DFT results

crystal; case; method; remark; Bader charge of Ga [e]; net spin moment [μB]
low-density amorphous SiO2 with a single Ga interstitial; defect charge +2, energetically preferred site of each cell, arithmetic mean over cells; r2SCAN meta-GGA; the glass is a bond-switching model; 1.43; 1